monoclinic ordered Sn0.5Ge2Si0.5N4 in Pm by PET-OMAD-S (machine-learned potential) → isotropic shear modulus μ (Hill approximation) 66.20 GPa, E_Hill 171.8 GPa, Poisson's ratio from the Hill-averaged bulk and shear moduli 0.297, empirical Vickers hardness estimate 9.997 GPa
beta-Y2Si2O7 in C2/m, neutral point defect Y_{i}, periodic cell with 33 atoms by r²SCAN+D3(BJ) → total spin moment ms of the cell 1 μB, maximum local spin moment 0.064 μB
orthorhombic PtPdCo2 in Pmmm, (110) face, film thickness 6.5 Å by DFT-PBE → net magnetic moment μ 1.20 Bohr magnetons per atom
InAlO3 in Imma by DFT-PBE → isotropic shear modulus μ (Hill approximation) 98.94 GPa, E_Hill 251.1 GPa